Calculated properties

## ordered MgSe0.5Te0.5 in I-42d, P = 6 GPa
vdW-DF results
cell volume per atom: 28 Å3/atom

## Ca1 Ge1 Pd1 Ru1 Si1 in C2221
PBEsol results
cell volume per atom: 17 Å3/atom

## AlB2As3 in I-4m2
r²SCAN results
cell volume per atom: 17 Å3/atom

## Al1 Ga1 N3 Sc1 in I4mm
HSE06 results
cell volume per atom: 10 Å3/atom